Calculated properties

HfZr<sub>2</sub>Ga<sub>2</sub> (space group P4/mbm) by vdW-DF3-opt1 -> electronic density of states near the Fermi level (within about 0.4 eV) 1.041 states/eV per atom
IrRh<sub>3</sub> (space group Pmmm) by LDA -> ΔH<sub>f</sub> -0.02 eV/atom
rock-salt InAs (space group Fm-3m), (110) surface, 16.0 Å film by LDA (remark: doubtful: it includes the strain energy of another functional's geometry) -> surface energy γ 0.74 J/m2 [observed: InAs (F-43m): surface energy = 0.43 J/m² (single crystal, (110) face, indentation)]
InSbSe<sub>2</sub> (space group R-3m), (10-10) face, 7.2 Å film by PBEsol -> VBM depth below vacuum 4.71 eV
WRu<sub>3</sub>CoSi<sub>5</sub> (space group P4mm) by r²SCAN -> electronic density of states near the Fermi level (within about 0.4 eV) 0.441 states/eV per atom
AgCu (space group P4/nmm), (100) surface, 5.7 Å film by PBEsol -> surface energy γ 1.44 J/m2
Ga<sub>5</sub>PAs<sub>3</sub>Sb (space group R3m), (11-20) face, 8.1 Å film by GAM -> VBM depth below vacuum 4.86 eV
ZrTe<sub>2</sub> (space group P6<sub>3</sub>mc), 2D sheet, 2 layers by HSE12s -> theoretical energy band gap 0.00 eV
Ag2CuAl2 (space group R3m), neutral Ag-on-Cu antisite, 35-atom cell by r²SCAN+SOC -> electronic density of states near the Fermi level (within about 0.4 eV) 0.276 states/eV per atom
TiPd6Ni (space group P4/mmm), neutral Pd vacancy (site 2 of 2), 32-atom cell by PBEsol (remark: doubtful) -> mean outward relaxation of the nearest neighbours around the defect -0.050 angstrom, max. displacement of host atoms 0.077 angstrom
Hf2CoAu (space group P21/m), (010) surface, 8.3 Å film by HSEsol -> electronic density of states near the Fermi level (within about 0.2 eV) 0.542 states/eV per atom
Sn<sub>2</sub>Ge<sub>3</sub>Si<sub>7</sub> (space group Cm), As dopant on a Ge site (As<sub>Ge</sub>) (next to 2 Ge and 2 Si), 1 in 9 by PBEsol (remark: doubtful) -> substitution energy 0.41 eV
In6P2AsSb3 (space group Pmm2) by HSE06 -> theoretical largest energy gap near the Fermi level 0.326 eV, theoretical HOMO-LUMO gap 0.326 eV
Rb<sub>2</sub>TeO<sub>2</sub>F<sub>4</sub> (space group C2/m), (110) face, 10.4 Å film by r²SCAN+D4 -> surface energy γ 0.26 J/m2
Y<sub>2</sub>IrNi (space group Amm2) by PBEsol -> ΔH<sub>f</sub> -0.60 eV/atom
MgZn<sub>7</sub>O<sub>8</sub> (space group R3m), Ni dopant on a Zn site (Ni<sub>Zn</sub>) (site 4 of 7), 1 in 21 by r²SCAN -> a-axis lattice constant 3.227 angstrom, lattice parameter c 62.88 angstrom, mean dopant–neighbour distance over the 4 closest atoms 1.970 angstrom, relative change in volume per atom -0.069 %